DFT results

formula, symmetry, method, result
Pb1 Rb2 S4 Zn2, C2/m, HSE06, "calculated direct gap E_g^dir 2.53 eV; calculated band gap in the presence of spin-orbit coupling 2.07 eV; calculated direct gap E_g,dir with spin-orbit coupling included 2.32 eV"
Mg1 Ru2 Si1, Cmcm, r²SCAN, Ru quadrupolar coupling magnitude 13.3 MHz; position of the highest-frequency peak in the ruthenium NQR spectrum 3.94 MHz; principal EFG component V_zz at the Si site -3.33 ×10²¹ V/m²; EFG asymmetry parameter η at the Si site 0.94